Calculated properties

Within DFT-PBEsol, a neutral Fe vacancy defect (site 2 of 4) in CoFe5Ge6 in P2/m, #10 (24-atom cell, from the pure elements) is found to have an E_f of 0.89 eV.

Neutral antisite Se on the Sn sublattice in a sheet of SnPd5Se2 (32-atom cell, from the pure elements) was studied in r²SCAN+D3(BJ), where its E_f equals 2.46 eV.

A neutral Se interstitial in Sc2Se3 in C2/c (30-atom cell, Se-rich) was studied in PET-OMat-S (machine-learned potential), where its E_f equals 1.16 eV.

A neutral Au-on-Sn antisite in AgAu3Sn in C2/c (30-atom cell, from the pure elements) was studied in SG4 (remark: doubtful: it includes the strain energy of another functional's geometry), where its E_f equals 0.49 eV.

A neutral Mo vacancy defect in a sheet of Mo2WO8 (33-atom cell, from the pure elements) was studied in optPBE-vdW (remark: doubtful: it includes the strain energy of another functional's geometry), where its E_f equals 8.07 eV.

Neutral antisite Cu on the Rh sublattice in Cu4AuRh in F-43m, #216 (24-atom cell, from the pure elements) was studied in MACE-MPA-0 (machine-learned potential), where its E_f equals -0.14 eV.

A neutral Rb vacancy defect in VRbBr3 in P63/mmc, #194 (30-atom cell, from the pure elements) was studied in SevenNet-l3i5 (machine-learned potential), where its E_f equals 2.00 eV.

The neutral Zn self-interstitial in In5ZnTe8 in C2, #5 (28-atom cell, from the pure elements) was studied in DFT (r2SCAN) (remark: doubtful: a reported test of magnetic order or of stability may not show what is said of it), where its E_f equals 0.51 eV.

Within r²SCAN+SOC, a neutral Pb interstitial in Pb3SSe2 in P-1 (24-atom cell, from the pure elements) (remark: doubtful: it includes the strain energy of another functional's geometry) is found to have an E_f of 2.37 eV.

Within PET-MAD-S 1.6 (machine-learned potential), a neutral Zr-on-Pt antisite in Zr3Ti2Pt3 in P63/mcm (32-atom cell, from the pure elements) is found to have an E_f of 3.61 eV.

A neutral O interstitial in CsCaSbCl6 in P312 (27-atom cell, from the pure elements) was studied in SCAN (remark: doubtful: it includes the strain energy of another functional's geometry), where its E_f equals 0.45 eV.

Within hybrid DFT (HSE06), a neutral Au interstitial in Rb2KAu3Bi2 in R-3m (32-atom cell, from the pure elements) (remark: doubtful: it includes the strain energy of another functional's geometry) is found to have an E_f of 1.50 eV.

A neutral Ga interstitial in In3Ga2Sb5 in Cm (30-atom cell, from the pure elements) was studied in r²SCAN+rVV10, where its E_f equals 1.77 eV.

Within optB86b-vdW, a neutral B vacancy defect in MoZr2B6 in P6/mmm, #191 (27-atom cell, from the pure elements) (remark: doubtful: it includes the strain energy of another functional's geometry) is found to have an E_f of 1.79 eV.

A neutral H interstitial defect in Ga2Rh3Ca in P6/mmm, #191 (36-atom cell, from the pure elements) was studied in DFT-PBEsol, where its E_f equals -0.65 eV.

A neutral In vacancy defect (site 3 of 4) in In6N5As in Cm, #8 (36-atom cell, from the pure elements) was studied in MACE-MPA-0 (machine-learned potential) (remark: doubtful: a label or description may not fit the structure that was computed), where its E_f equals 1.87 eV.

Within DFT-PBEsol, a neutral Zr vacancy defect in RhMoZrHf in F-43m, #216 (32-atom cell, from the pure elements) is found to have an E_f of 4.99 eV.

A neutral Sr vacancy in SrMg2Y in P4/mmm (32-atom cell, from the pure elements) was studied in BEEF-vdW (remark: doubtful: it includes the strain energy of another functional's geometry), where its E_f equals 1.72 eV.

A neutral Ga vacancy (9-fold site) in CaNiGa6 in P4/mmm (32-atom cell, from the pure elements) was studied in hybrid DFT (HSE06) (remark: doubtful: it includes the strain energy of another functional's geometry), where its E_f equals 1.20 eV.

Within BEEF-vdW, neutral antisite Al on the Ni sublattice in Al4Ni2MoNb in P-4m2, #115 (32-atom cell, from the pure elements) (remark: doubtful: it includes the strain energy of another functional's geometry) is found to have an E_f of -0.54 eV.

Within vdW-DF2, a neutral Cu-on-Y antisite in Y2Ni3Cu in P63/mmc (36-atom cell, from the pure elements) (remark: doubtful: it includes the strain energy of another functional's geometry) is found to have an E_f of -0.46 eV.

A neutral Pt vacancy (site 1 of 2) in ZrTa2Pt2Se10 in P3m1 (45-atom cell, from the pure elements) was studied in HSE06+D3(BJ) (remark: doubtful: it includes the strain energy of another functional's geometry), where its E_f equals 3.78 eV.

Within MACE-MPA-0 (machine-learned potential), neutral antisite Ag on the In sublattice in In2AgSr in Cmcm, #63 (32-atom cell, from the pure elements) is found to have an E_f of 0.19 eV.

Within PET-OMat-S (machine-learned potential), a neutral C interstitial defect in GaNi2Y in P63/mmc, #194 (32-atom cell, from the pure elements) is found to have an E_f of 0.95 eV.

Within HSE06+D3(BJ), a neutral O interstitial in Ag2RhBr6 in P-31m (27-atom cell, from the pure elements) (remark: doubtful: it includes the strain energy of another functional's geometry) is found to have an E_f of 0.85 eV.

The neutral Sb self-interstitial in Al2In4P5Sb in P1, #1 (48-atom cell, from the pure elements) was studied in AM05 (remark: doubtful: it includes the strain energy of another functional's geometry), where its E_f equals 3.45 eV.

A neutral Ga vacancy defect (site 3 of 4) in AlGa4InSb6 in Pm, #6 (24-atom cell, from the pure elements) was studied in SCAN (remark: doubtful: it includes the strain energy of another functional's geometry), where its E_f equals 2.26 eV.

Within hybrid DFT (HSE06), neutral antisite Mg on the Pt sublattice (site 1 of 3) in AlPt5Mg4 in P4/mmm, #123 (40-atom cell, from the pure elements) (remark: doubtful: it includes the strain energy of another functional's geometry) is found to have an E_f of 1.87 eV.

Within r²SCAN+rVV10+SOC, a neutral Te vacancy defect (next to 2 Mg, 3 Pb and 1 Sn) in Sn2Pb3MgTe6 in P-1, #2 (36-atom cell, from the pure elements) (remark: doubtful: it includes the strain energy of another functional's geometry) is found to have an E_f of 2.16 eV.

A neutral Hf vacancy defect (site 1 of 2) in TiNb2Hf2C5 in R3m, #160 (40-atom cell, from the pure elements) was studied in hybrid DFT (HSE06) (remark: doubtful: it includes the strain energy of another functional's geometry), where its E_f equals 7.99 eV.

A neutral P-on-In antisite (site 1 of 4) in InGaP2 in R3m (48-atom cell, from the pure elements) was studied in r²SCAN+rVV10 (remark: doubtful: it includes the strain energy of another functional's geometry), where its E_f equals 2.46 eV.

Within r²SCAN+D3(BJ)-ATM, a neutral H vacancy defect in a sheet of LaHI2 (64-atom cell, from the pure elements) (remark: doubtful: it includes the strain energy of another functional's geometry) is found to have an E_f of 1.07 eV.